Compound & Case & Theory & Remark & Result \\
\hline
amorphous InGaZnO4 & Ga atom (bonded to 4 O at 1.81 to 1.88 Å), defect-free, quenched sample 4 & r2SCAN with semicore states & such values missed their lab check; a learned potential made the glass; the sign means little, as η is near 1 & ⁷¹Ga quadrupolar coupling constant C_Q 17.1 MHz \\
Rh_4 cluster adsorbed on the α-cristobalite SiO$_2$(101) surface at a coverage of 4.9 single silanols/nm² & most stable cluster geometry obtained, surface reaction not included & r2SCAN+rVV10 & this method missed its lab check; may include a change of the surface itself; rests on an intact structure that is metastable against reacting with the surface & E$_b$ = [n E$_{adatom}$/slab − E$_{cluster}$/slab − (n − 1) E$_{slab}$]/n 1.52 eV; dissociation energy for loss of one atom as an isolated adatom 2.44 eV; energy per metal atom referenced to the bulk phase of the metal 3.00 eV; E$_b$ = (E$_{slab}$ + n E$_{atom}$ − E$_{cluster}$/slab)/n 2.79 eV; dissociation energy into adsorbed 2-atom and 2-atom clusters 3.42 eV \\